Relaxed structures from a DFT study of the reaction GeH3* → GeH2* + H* (decomposition of an adsorbed fragment; the group's H moves to a surface Ge atom that is three or more bonds from its site) at the two atoms of one dimer (Ge-GeH3 and Ge-H) on otherwise clean Ge(001)-2×1

They can include metastable forms and reference structures, such as a clean host or a free molecule. Learned potentials proposed many of the starting structures, and made any amorphous part.

A slab (Ge113H36), relaxed in r2SCAN+rVV10 with the first 64 atoms held:
149
Lattice="16.001 0 0 0 16.001 0 0 0 25" pbc="T T F"
H 2 0.829 6
H 6 0.829 6
H 10.001 0.829 6
H 14.001 0.829 6
H 2 3.171 6
H 6 3.171 6
H 10.001 3.171 6
H 14.001 3.171 6
H 2 4.829 6
H 6 4.829 6
H 10.001 4.829 6
H 14.001 4.829 6
H 2 7.171 6
H 6 7.171 6
H 10.001 7.171 6
H 14.001 7.171 6
H 2 8.83 6
H 6 8.83 6
H 10.001 8.83 6
H 14.001 8.83 6
H 2 11.172 6
H 6 11.172 6
H 10.001 11.172 6
H 14.001 11.172 6
H 2 12.83 6
H 6 12.83 6
H 10.001 12.83 6
H 14.001 12.83 6
H 2 15.172 6
H 6 15.172 6
H 10.001 15.172 6
H 14.001 15.172 6
Ge 2 2 7
Ge 6 2 7
Ge 10.001 2 7
Ge 14.001 2 7
Ge 2 6 7
Ge 6 6 7
Ge 10.001 6 7
Ge 14.001 6 7
Ge 2 10.001 7
Ge 6 10.001 7
Ge 10.001 10.001 7
Ge 14.001 10.001 7
Ge 2 14.001 7
Ge 6 14.001 7
Ge 10.001 14.001 7
Ge 14.001 14.001 7
Ge 0 2 8.414
Ge 4 2 8.414
Ge 8.001 2 8.414
Ge 12.001 2 8.414
Ge 0 6 8.414
Ge 4 6 8.414
Ge 8.001 6 8.414
Ge 12.001 6 8.414
Ge 0 10.001 8.414
Ge 4 10.001 8.414
Ge 8.001 10.001 8.414
Ge 12.001 10.001 8.414
Ge 0 14.001 8.414
Ge 4 14.001 8.414
Ge 8.001 14.001 8.414
Ge 12.001 14.001 8.414
Ge 4.014 0 9.827
Ge 7.94 0 9.826
Ge 12.011 0 9.827
Ge 15.937 0 9.824
Ge 4.058 3.999 9.822
Ge 7.986 3.997 9.82
Ge 12.062 3.998 9.824
Ge 15.982 4.001 9.827
Ge 4.01 8 9.825
Ge 7.951 8.001 9.821
Ge 12.022 8 9.821
Ge 15.936 8.001 9.827
Ge 4.058 12.002 9.822
Ge 7.987 12.004 9.821
Ge 12.062 12.002 9.824
Ge 15.983 12 9.827
Ge 1.967 0 11.145
Ge 2.029 4.002 11.146
Ge 10.027 3.999 11.14
Ge 1.967 8.001 11.149
Ge 9.981 8 11.142
Ge 2.029 12.001 11.145
Ge 10.027 12.004 11.141
Ge 9.967 0 11.155
Ge 5.973 0 11.332
Ge 13.97 0 11.331
Ge 6.028 3.992 11.32
Ge 14.026 4.007 11.336
Ge 5.979 8 11.315
Ge 13.972 8 11.339
Ge 6.028 12.008 11.32
Ge 14.026 11.993 11.336
Ge 1.999 2.001 12.534
Ge 10.005 2.005 12.538
Ge 2.001 6 12.539
Ge 10.046 5.992 12.508
Ge 2.001 10.003 12.537
Ge 10.046 10.009 12.507
Ge 2 14.001 12.535
Ge 10.005 13.997 12.542
Ge 6.001 2.001 12.795
Ge 14.001 2.001 12.791
Ge 5.986 5.998 12.768
Ge 13.984 6 12.806
Ge 5.985 10.002 12.769
Ge 13.983 10 12.808
Ge 6.001 13.999 12.793
Ge 14.002 13.999 12.79
Ge 8.103 6.028 14.049
Ge 8.103 9.971 14.048
Ge 0.088 1.871 14.13
Ge 8.09 1.862 14.135
Ge 3.912 2.13 14.129
Ge 11.917 2.13 14.135
Ge 3.916 5.87 14.134
Ge 11.881 5.909 14.126
Ge 0.082 6.128 14.128
Ge 0.083 9.869 14.129
Ge 3.914 10.132 14.133
Ge 11.879 10.092 14.126
Ge 3.914 13.872 14.13
Ge 11.92 13.87 14.138
Ge 0.087 14.126 14.13
Ge 8.088 14.137 14.137
Ge 3.013 0 14.916
Ge 11.017 -0.001 14.917
Ge 0.985 4.001 14.917
Ge 9.04 3.958 14.937
Ge 3.021 8.001 14.919
Ge 0.985 11.996 14.919
Ge 9.04 12.041 14.937
Ge 8.813 7.999 15.336
Ge 11.315 8 15.297
Ge 8.625 -0.001 15.746
Ge 3.379 3.998 15.746
Ge 11.422 4.019 15.737
Ge 0.629 7.998 15.74
Ge 3.38 12.003 15.747
Ge 11.422 11.981 15.737
Ge 0.622 15.999 15.74
H 11.773 8.002 16.768
H 6.185 8.046 17.218
Ge 7.692 7.999 17.476
H 8.017 6.729 18.257
H 8.089 9.221 18.299

A slab (Ge113H36), relaxed in r2SCAN+rVV10 with the first 64 atoms held:
149
Lattice="16.001 0 0 0 16.001 0 0 0 25" pbc="T T F"
H 2 0.829 6
H 6 0.829 6
H 10.001 0.829 6
H 14.001 0.829 6
H 2 3.171 6
H 6 3.171 6
H 10.001 3.171 6
H 14.001 3.171 6
H 2 4.829 6
H 6 4.829 6
H 10.001 4.829 6
H 14.001 4.829 6
H 2 7.171 6
H 6 7.171 6
H 10.001 7.171 6
H 14.001 7.171 6
H 2 8.83 6
H 6 8.83 6
H 10.001 8.83 6
H 14.001 8.83 6
H 2 11.172 6
H 6 11.172 6
H 10.001 11.172 6
H 14.001 11.172 6
H 2 12.83 6
H 6 12.83 6
H 10.001 12.83 6
H 14.001 12.83 6
H 2 15.172 6
H 6 15.172 6
H 10.001 15.172 6
H 14.001 15.172 6
Ge 2 2 7
Ge 6 2 7
Ge 10.001 2 7
Ge 14.001 2 7
Ge 2 6 7
Ge 6 6 7
Ge 10.001 6 7
Ge 14.001 6 7
Ge 2 10.001 7
Ge 6 10.001 7
Ge 10.001 10.001 7
Ge 14.001 10.001 7
Ge 2 14.001 7
Ge 6 14.001 7
Ge 10.001 14.001 7
Ge 14.001 14.001 7
Ge 0 2 8.414
Ge 4 2 8.414
Ge 8.001 2 8.414
Ge 12.001 2 8.414
Ge 0 6 8.414
Ge 4 6 8.414
Ge 8.001 6 8.414
Ge 12.001 6 8.414
Ge 0 10.001 8.414
Ge 4 10.001 8.414
Ge 8.001 10.001 8.414
Ge 12.001 10.001 8.414
Ge 0 14.001 8.414
Ge 4 14.001 8.414
Ge 8.001 14.001 8.414
Ge 12.001 14.001 8.414
Ge 4.064 0 9.823
Ge 7.989 0 9.826
Ge 12.063 0 9.824
Ge 15.986 0 9.827
Ge 4.017 4 9.826
Ge 7.94 3.999 9.824
Ge 12.014 3.997 9.82
Ge 15.941 4 9.822
Ge 4.065 8 9.825
Ge 7.98 8.001 9.821
Ge 12.05 8 9.82
Ge 15.989 8.001 9.826
Ge 4.017 12 9.826
Ge 7.94 12.002 9.824
Ge 12.014 12.004 9.819
Ge 15.941 12.002 9.822
Ge 2.033 0.001 11.143
Ge 1.969 4.001 11.144
Ge 9.975 4 11.142
Ge 2.034 8.001 11.147
Ge 10.021 8.001 11.142
Ge 1.969 12 11.144
Ge 9.976 11.999 11.141
Ge 10.035 0 11.151
Ge 6.03 0 11.33
Ge 14.027 0 11.334
Ge 5.973 4.006 11.333
Ge 13.97 3.995 11.322
Ge 6.028 8 11.336
Ge 14.019 8.001 11.318
Ge 5.973 11.995 11.333
Ge 13.97 12.007 11.322
Ge 1.998 2.001 12.534
Ge 9.993 2.003 12.539
Ge 1.999 6 12.536
Ge 9.961 5.995 12.51
Ge 2 10.002 12.538
Ge 9.961 10.006 12.511
Ge 1.998 14.001 12.531
Ge 9.993 13.997 12.536
Ge 5.994 2.002 12.787
Ge 13.997 2.002 12.795
Ge 6.014 6 12.802
Ge 14.01 5.999 12.774
Ge 6.014 10.002 12.801
Ge 14.009 10.003 12.774
Ge 5.995 14 12.789
Ge 13.997 13.999 12.796
Ge 3.91 1.873 14.129
Ge 11.909 1.859 14.137
Ge 0.085 2.129 14.129
Ge 8.076 2.129 14.132
Ge 0.085 5.868 14.131
Ge 8.117 5.914 14.115
Ge 11.896 6.026 14.067
Ge 3.918 6.132 14.129
Ge 3.919 9.87 14.129
Ge 11.896 9.977 14.067
Ge 0.083 10.13 14.132
Ge 8.116 10.086 14.115
Ge 0.086 13.87 14.128
Ge 8.078 13.871 14.13
Ge 3.909 14.13 14.127
Ge 11.907 14.143 14.136
Ge 0.985 -0.001 14.914
Ge 8.978 0 14.919
Ge 3.014 4.004 14.915
Ge 10.947 3.952 14.935
Ge 0.984 7.999 14.913
Ge 3.014 11.998 14.915
Ge 10.946 12.05 14.935
Ge 8.657 8 15.31
Ge 11.154 8.002 15.327
Ge 3.375 0.001 15.742
Ge 0.621 3.997 15.745
Ge 8.567 4.02 15.73
Ge 3.372 8.001 15.742
Ge 0.621 12.002 15.745
Ge 8.566 11.981 15.731
Ge 11.37 0 15.751
H 11.74 8.002 16.751
H 6.383 7.998 17.645
Ge 7.91 7.999 17.612
H 8.424 6.757 18.334
H 8.422 9.242 18.334

A slab (Ge113H36), relaxed in r2SCAN+rVV10 with the first 64 atoms held:
149
Lattice="16.001 0 0 0 16.001 0 0 0 25" pbc="T T F"
H 2 0.829 6
H 6 0.829 6
H 10.001 0.829 6
H 14.001 0.829 6
H 2 3.171 6
H 6 3.171 6
H 10.001 3.171 6
H 14.001 3.171 6
H 2 4.829 6
H 6 4.829 6
H 10.001 4.829 6
H 14.001 4.829 6
H 2 7.171 6
H 6 7.171 6
H 10.001 7.171 6
H 14.001 7.171 6
H 2 8.83 6
H 6 8.83 6
H 10.001 8.83 6
H 14.001 8.83 6
H 2 11.172 6
H 6 11.172 6
H 10.001 11.172 6
H 14.001 11.172 6
H 2 12.83 6
H 6 12.83 6
H 10.001 12.83 6
H 14.001 12.83 6
H 2 15.172 6
H 6 15.172 6
H 10.001 15.172 6
H 14.001 15.172 6
Ge 2 2 7
Ge 6 2 7
Ge 10.001 2 7
Ge 14.001 2 7
Ge 2 6 7
Ge 6 6 7
Ge 10.001 6 7
Ge 14.001 6 7
Ge 2 10.001 7
Ge 6 10.001 7
Ge 10.001 10.001 7
Ge 14.001 10.001 7
Ge 2 14.001 7
Ge 6 14.001 7
Ge 10.001 14.001 7
Ge 14.001 14.001 7
Ge 0 2 8.414
Ge 4 2 8.414
Ge 8.001 2 8.414
Ge 12.001 2 8.414
Ge 0 6 8.414
Ge 4 6 8.414
Ge 8.001 6 8.414
Ge 12.001 6 8.414
Ge 0 10.001 8.414
Ge 4 10.001 8.414
Ge 8.001 10.001 8.414
Ge 12.001 10.001 8.414
Ge 0 14.001 8.414
Ge 4 14.001 8.414
Ge 8.001 14.001 8.414
Ge 12.001 14.001 8.414
Ge 4.014 0 9.827
Ge 7.939 0 9.825
Ge 12.011 -0.001 9.827
Ge 15.936 0 9.824
Ge 4.059 3.999 9.821
Ge 7.987 3.998 9.82
Ge 12.062 3.998 9.823
Ge 15.983 4.001 9.827
Ge 4.011 8 9.824
Ge 7.951 8.001 9.821
Ge 12.022 8 9.822
Ge 15.936 8.001 9.826
Ge 4.059 12.002 9.821
Ge 7.988 12.004 9.82
Ge 12.063 12.002 9.823
Ge 15.984 12.001 9.827
Ge 1.967 0.001 11.144
Ge 2.03 4.002 11.145
Ge 10.027 4 11.139
Ge 1.967 8.001 11.148
Ge 9.981 8.001 11.142
Ge 2.03 12.003 11.145
Ge 10.028 12.003 11.14
Ge 9.966 0 11.153
Ge 5.974 -0.001 11.332
Ge 13.97 0 11.332
Ge 6.029 3.992 11.32
Ge 14.027 4.006 11.335
Ge 5.979 8 11.315
Ge 13.972 8 11.338
Ge 6.029 12.007 11.32
Ge 14.027 11.993 11.336
Ge 2.001 2.002 12.532
Ge 10.008 2.005 12.537
Ge 2.001 6 12.539
Ge 10.048 5.992 12.509
Ge 2.001 10.004 12.536
Ge 10.048 10.009 12.508
Ge 2.002 14.002 12.535
Ge 10.008 13.998 12.541
Ge 6.002 2.001 12.795
Ge 14.004 2.001 12.791
Ge 5.987 5.998 12.768
Ge 13.985 6 12.806
Ge 5.986 10.001 12.77
Ge 13.985 10 12.807
Ge 6.002 13.999 12.793
Ge 14.004 13.999 12.79
Ge 8.104 9.971 14.05
Ge 0.09 1.87 14.13
Ge 8.091 1.86 14.133
Ge 3.913 2.129 14.128
Ge 11.92 2.13 14.134
Ge 3.917 5.868 14.134
Ge 11.883 5.909 14.126
Ge 8.104 6.029 14.05
Ge 0.083 6.128 14.129
Ge 0.084 9.868 14.128
Ge 3.914 10.13 14.132
Ge 11.882 10.091 14.126
Ge 3.916 13.869 14.13
Ge 11.923 13.869 14.138
Ge 0.089 14.126 14.13
Ge 8.089 14.139 14.136
Ge 11.019 -0.001 14.917
Ge 0.986 4.001 14.919
Ge 9.043 3.957 14.935
Ge 3.02 7.998 14.918
Ge 0.987 11.995 14.917
Ge 9.043 12.042 14.936
Ge 3.014 15.999 14.914
Ge 8.817 8 15.336
Ge 11.318 8 15.296
Ge 8.628 0 15.746
Ge 3.381 3.996 15.746
Ge 11.424 4.018 15.739
Ge 0.629 7.998 15.741
Ge 3.381 12.001 15.747
Ge 11.424 11.981 15.74
Ge 0.625 15.999 15.742
H 11.773 8.002 16.768
H 6.213 8.028 17.262
Ge 7.725 8.001 17.49
H 8.08 6.742 18.276
H 8.124 9.233 18.297

A slab (Ge113H38), relaxed in r2SCAN+rVV10 with the first 64 atoms held:
151
Lattice="16.001 0 0 0 16.001 0 0 0 25" pbc="T T F"
H 2 0.829 6
H 6 0.829 6
H 10.001 0.829 6
H 14.001 0.829 6
H 2 3.171 6
H 6 3.171 6
H 10.001 3.171 6
H 14.001 3.171 6
H 2 4.829 6
H 6 4.829 6
H 10.001 4.829 6
H 14.001 4.829 6
H 2 7.171 6
H 6 7.171 6
H 10.001 7.171 6
H 14.001 7.171 6
H 2 8.83 6
H 6 8.83 6
H 10.001 8.83 6
H 14.001 8.83 6
H 2 11.172 6
H 6 11.172 6
H 10.001 11.172 6
H 14.001 11.172 6
H 2 12.83 6
H 6 12.83 6
H 10.001 12.83 6
H 14.001 12.83 6
H 2 15.172 6
H 6 15.172 6
H 10.001 15.172 6
H 14.001 15.172 6
Ge 2 2 7
Ge 6 2 7
Ge 10.001 2 7
Ge 14.001 2 7
Ge 2 6 7
Ge 6 6 7
Ge 10.001 6 7
Ge 14.001 6 7
Ge 2 10.001 7
Ge 6 10.001 7
Ge 10.001 10.001 7
Ge 14.001 10.001 7
Ge 2 14.001 7
Ge 6 14.001 7
Ge 10.001 14.001 7
Ge 14.001 14.001 7
Ge 0 2 8.414
Ge 4 2 8.414
Ge 8.001 2 8.414
Ge 12.001 2 8.414
Ge 0 6 8.414
Ge 4 6 8.414
Ge 8.001 6 8.414
Ge 12.001 6 8.414
Ge 0 10.001 8.414
Ge 4 10.001 8.414
Ge 8.001 10.001 8.414
Ge 12.001 10.001 8.414
Ge 0 14.001 8.414
Ge 4 14.001 8.414
Ge 8.001 14.001 8.414
Ge 12.001 14.001 8.414
Ge 15.937 0 9.827
Ge 4.056 4.002 9.832
Ge 7.977 4.001 9.83
Ge 12.031 4.006 9.843
Ge 15.971 3.999 9.828
Ge 4.018 7.993 9.814
Ge 7.953 7.997 9.817
Ge 12.042 7.983 9.803
Ge 15.963 7.997 9.819
Ge 4.051 12.011 9.814
Ge 7.98 12.007 9.816
Ge 12.071 12.016 9.802
Ge 15.994 12.006 9.82
Ge 4.02 15.997 9.838
Ge 7.942 15.999 9.834
Ge 11.997 15.995 9.841
Ge 2.015 4.004 11.144
Ge 1.986 8.002 11.147
Ge 10.006 7.958 11.101
Ge 2.028 12.002 11.148
Ge 10.042 12.041 11.099
Ge 1.965 0.002 11.154
Ge 9.995 4.024 11.191
Ge 9.954 15.978 11.192
Ge 13.966 0.004 11.336
Ge 6.03 4.007 11.348
Ge 14.008 4.004 11.34
Ge 5.976 7.987 11.307
Ge 13.997 7.985 11.312
Ge 6.013 12.019 11.31
Ge 14.031 12.009 11.309
Ge 5.985 15.988 11.357
Ge 10.12 9.999 12.347
Ge 1.999 2.006 12.538
Ge 2.03 5.995 12.517
Ge 2.066 10.008 12.518
Ge 1.997 14.001 12.543
Ge 9.989 2.001 12.554
Ge 9.979 6.029 12.592
Ge 9.933 13.968 12.588
Ge 5.971 10.003 12.717
Ge 14.029 10 12.742
Ge 5.999 2 12.806
Ge 13.993 2.002 12.807
Ge 5.977 6.014 12.818
Ge 13.955 6.005 12.808
Ge 6.023 13.984 12.836
Ge 14.004 13.995 12.79
Ge 8.187 10.013 13.739
Ge 11.917 9.991 14.004
Ge 0.087 1.864 14.139
Ge 3.909 2.127 14.138
Ge 3.874 5.908 14.125
Ge 0.091 6.034 14.073
Ge 0.122 9.977 14.062
Ge 3.918 10.092 14.125
Ge 3.915 13.867 14.136
Ge 11.897 13.951 14.109
Ge 0.085 14.141 14.147
Ge 8.083 1.864 14.157
Ge 11.902 2.141 14.151
Ge 11.853 5.928 14.161
Ge 8.048 6.114 14.22
Ge 8.091 14.021 14.252
Ge 1.041 3.96 14.943
Ge 1.056 12.049 14.943
Ge 3.013 15.995 14.925
Ge 10.955 0.032 14.957
Ge 9.023 3.981 14.98
Ge 0.847 8.005 15.33
Ge 3.342 8.003 15.294
Ge 11.272 8.03 15.303
Ge 8.779 8.262 15.344
Ge 8.706 11.798 15.33
Ge 11.204 11.925 15.315
Ge 3.423 4.018 15.741
Ge 3.439 11.98 15.739
Ge 0.621 0.005 15.755
Ge 11.409 4.022 15.757
Ge 8.587 15.984 15.782
H 11.799 8.129 16.748
H 11.787 11.896 16.739
H 0.259 8.017 16.751
H 3.8 8.002 16.765
H 6.502 9.994 17.036
Ge 8.039 10.018 16.986
H 8.569 10.021 18.43

A slab (Ge113H36), relaxed in r2SCAN+rVV10 with the first 64 atoms held:
149
Lattice="16.001 0 0 0 16.001 0 0 0 25" pbc="T T F"
H 2 0.829 6
H 6 0.829 6
H 10.001 0.829 6
H 14.001 0.829 6
H 2 3.171 6
H 6 3.171 6
H 10.001 3.171 6
H 14.001 3.171 6
H 2 4.829 6
H 6 4.829 6
H 10.001 4.829 6
H 14.001 4.829 6
H 2 7.171 6
H 6 7.171 6
H 10.001 7.171 6
H 14.001 7.171 6
H 2 8.83 6
H 6 8.83 6
H 10.001 8.83 6
H 14.001 8.83 6
H 2 11.172 6
H 6 11.172 6
H 10.001 11.172 6
H 14.001 11.172 6
H 2 12.83 6
H 6 12.83 6
H 10.001 12.83 6
H 14.001 12.83 6
H 2 15.172 6
H 6 15.172 6
H 10.001 15.172 6
H 14.001 15.172 6
Ge 2 2 7
Ge 6 2 7
Ge 10.001 2 7
Ge 14.001 2 7
Ge 2 6 7
Ge 6 6 7
Ge 10.001 6 7
Ge 14.001 6 7
Ge 2 10.001 7
Ge 6 10.001 7
Ge 10.001 10.001 7
Ge 14.001 10.001 7
Ge 2 14.001 7
Ge 6 14.001 7
Ge 10.001 14.001 7
Ge 14.001 14.001 7
Ge 0 2 8.414
Ge 4 2 8.414
Ge 8.001 2 8.414
Ge 12.001 2 8.414
Ge 0 6 8.414
Ge 4 6 8.414
Ge 8.001 6 8.414
Ge 12.001 6 8.414
Ge 0 10.001 8.414
Ge 4 10.001 8.414
Ge 8.001 10.001 8.414
Ge 12.001 10.001 8.414
Ge 0 14.001 8.414
Ge 4 14.001 8.414
Ge 8.001 14.001 8.414
Ge 12.001 14.001 8.414
Ge 15.936 0 9.825
Ge 4.056 4.003 9.833
Ge 7.978 4 9.829
Ge 12.031 4.006 9.841
Ge 15.972 4 9.829
Ge 4.015 7.992 9.814
Ge 7.951 7.997 9.818
Ge 12.038 7.983 9.804
Ge 15.961 7.997 9.82
Ge 4.051 12.01 9.815
Ge 7.982 12.007 9.816
Ge 12.07 12.017 9.803
Ge 15.994 12.005 9.821
Ge 4.023 15.997 9.837
Ge 7.944 15.998 9.835
Ge 11.994 15.994 9.842
Ge 1.967 0.002 11.148
Ge 2.014 4.005 11.149
Ge 10.004 7.955 11.106
Ge 10.043 12.042 11.105
Ge 9.995 4.018 11.189
Ge 1.984 8.001 11.15
Ge 2.027 12 11.151
Ge 9.956 15.97 11.198
Ge 13.966 0.006 11.332
Ge 6.032 4.005 11.346
Ge 14.008 4.003 11.337
Ge 5.973 7.984 11.305
Ge 13.994 7.984 11.311
Ge 6.015 12.022 11.308
Ge 14.031 12.011 11.308
Ge 5.986 15.989 11.356
Ge 10.119 10.003 12.353
Ge 1.999 2.003 12.537
Ge 2.039 6.001 12.529
Ge 2.077 10 12.528
Ge 1.997 14.003 12.538
Ge 9.99 1.997 12.552
Ge 9.978 6.022 12.592
Ge 9.924 13.956 12.606
Ge 5.972 10.003 12.708
Ge 14.024 10.001 12.739
Ge 6.002 2.001 12.806
Ge 13.992 2.002 12.804
Ge 5.983 6.011 12.816
Ge 13.948 6.004 12.804
Ge 6.023 13.986 12.836
Ge 14.007 13.999 12.786
Ge 8.179 10.009 13.738
Ge 11.925 10.006 14.017
Ge 0.085 1.861 14.135
Ge 3.91 2.13 14.136
Ge 11.903 2.144 14.149
Ge 3.888 5.902 14.131
Ge 0.076 6.04 14.079
Ge 0.11 9.967 14.066
Ge 3.934 10.098 14.129
Ge 3.913 13.869 14.131
Ge 11.911 13.949 14.118
Ge 0.086 14.145 14.14
Ge 8.087 1.865 14.155
Ge 11.85 5.929 14.16
Ge 8.048 6.117 14.224
Ge 8.079 14.026 14.266
Ge 10.964 0.034 14.948
Ge 1.033 3.962 14.929
Ge 1.049 12.046 14.925
Ge 3.013 15.998 14.921
Ge 9.025 3.986 14.978
Ge 3.372 8.004 15.292
Ge 11.274 8.033 15.298
Ge 8.78 8.265 15.346
Ge 8.688 11.797 15.329
Ge 0.849 8.004 15.353
Ge 11.207 11.936 15.353
Ge 3.413 4.015 15.742
Ge 3.431 11.986 15.735
Ge 0.621 0.004 15.752
Ge 11.41 4.024 15.756
Ge 8.597 15.991 15.784
H 11.797 8.115 16.744
H 3.836 8.003 16.761
Ge 8.033 10.017 16.99
H 6.497 9.976 17.059
H 8.58 10.02 18.427

A slab (Ge113H36), relaxed in r2SCAN+rVV10 with the first 64 atoms held:
149
Lattice="16.001 0 0 0 16.001 0 0 0 25" pbc="T T F"
H 2 0.829 6
H 6 0.829 6
H 10.001 0.829 6
H 14.001 0.829 6
H 2 3.171 6
H 6 3.171 6
H 10.001 3.171 6
H 14.001 3.171 6
H 2 4.829 6
H 6 4.829 6
H 10.001 4.829 6
H 14.001 4.829 6
H 2 7.171 6
H 6 7.171 6
H 10.001 7.171 6
H 14.001 7.171 6
H 2 8.83 6
H 6 8.83 6
H 10.001 8.83 6
H 14.001 8.83 6
H 2 11.172 6
H 6 11.172 6
H 10.001 11.172 6
H 14.001 11.172 6
H 2 12.83 6
H 6 12.83 6
H 10.001 12.83 6
H 14.001 12.83 6
H 2 15.172 6
H 6 15.172 6
H 10.001 15.172 6
H 14.001 15.172 6
Ge 2 2 7
Ge 6 2 7
Ge 10.001 2 7
Ge 14.001 2 7
Ge 2 6 7
Ge 6 6 7
Ge 10.001 6 7
Ge 14.001 6 7
Ge 2 10.001 7
Ge 6 10.001 7
Ge 10.001 10.001 7
Ge 14.001 10.001 7
Ge 2 14.001 7
Ge 6 14.001 7
Ge 10.001 14.001 7
Ge 14.001 14.001 7
Ge 0 2 8.414
Ge 4 2 8.414
Ge 8.001 2 8.414
Ge 12.001 2 8.414
Ge 0 6 8.414
Ge 4 6 8.414
Ge 8.001 6 8.414
Ge 12.001 6 8.414
Ge 0 10.001 8.414
Ge 4 10.001 8.414
Ge 8.001 10.001 8.414
Ge 12.001 10.001 8.414
Ge 0 14.001 8.414
Ge 4 14.001 8.414
Ge 8.001 14.001 8.414
Ge 12.001 14.001 8.414
Ge 4.027 0.005 9.835
Ge 7.952 -0.001 9.843
Ge 11.995 0.008 9.841
Ge 15.941 0.005 9.82
Ge 4.057 3.992 9.813
Ge 7.993 3.991 9.823
Ge 12.077 3.984 9.811
Ge 15.988 4.001 9.829
Ge 4.017 8.006 9.816
Ge 7.962 8.009 9.826
Ge 12.052 8.018 9.8
Ge 15.957 8 9.817
Ge 4.053 11.998 9.829
Ge 7.955 11.999 9.818
Ge 12.02 11.992 9.838
Ge 15.974 12 9.826
Ge 1.97 0.006 11.142
Ge 10.052 3.941 11.119
Ge 2.037 4.004 11.145
Ge 1.979 7.996 11.146
Ge 10.032 8.012 11.113
Ge 2.017 12.004 11.146
Ge 9.969 0.035 11.215
Ge 9.97 11.968 11.167
Ge 13.969 0.032 11.318
Ge 6.017 3.973 11.305
Ge 14.031 4.006 11.332
Ge 5.974 8.008 11.305
Ge 13.995 7.982 11.312
Ge 6.016 12 11.348
Ge 14 11.995 11.323
Ge 5.985 0.022 11.357
Ge 10.138 5.979 12.372
Ge 1.988 2.003 12.535
Ge 2.024 6.001 12.545
Ge 1.985 10.001 12.529
Ge 1.99 14.007 12.531
Ge 9.909 13.972 12.533
Ge 9.905 9.973 12.571
Ge 9.92 2.031 12.653
Ge 5.994 5.99 12.706
Ge 14.031 14.016 12.748
Ge 6.023 2.023 12.848
Ge 13.974 2.015 12.81
Ge 13.995 6.002 12.796
Ge 5.976 9.98 12.805
Ge 14.015 9.985 12.769
Ge 5.984 14.012 12.8
Ge 8.196 5.976 13.746
Ge 0.075 1.878 14.129
Ge 3.902 2.137 14.127
Ge 3.956 5.863 14.134
Ge 11.883 5.879 14.079
Ge 0.091 6.124 14.117
Ge 0.082 9.855 14.137
Ge 11.902 9.913 14.072
Ge 3.887 10.124 14.125
Ge 3.895 13.878 14.129
Ge 0.083 14.138 14.133
Ge 8.06 14.139 14.145
Ge 11.933 14.101 14.066
Ge 11.904 2.25 14.185
Ge 8.031 9.887 14.208
Ge 8.063 2.043 14.305
Ge 3.001 0.011 14.919
Ge 10.895 0.165 14.929
Ge 0.99 4.003 14.919
Ge 3.024 7.982 14.914
Ge 0.967 11.997 14.909
Ge 11.071 12.02 14.934
Ge 11.198 7.895 15.299
Ge 8.591 12.026 15.309
Ge 8.831 4.234 15.351
Ge 8.699 7.745 15.359
Ge 0.609 0.011 15.747
Ge 3.383 4 15.747
Ge 0.629 7.979 15.744
Ge 3.356 12.001 15.736
Ge 8.547 0.02 15.762
Ge 11.375 4.117 15.789
H 11.767 7.963 16.728
H 8.377 12.041 16.833
H 6.412 6.011 16.952
Ge 7.951 5.955 16.97
H 8.407 6.042 18.437
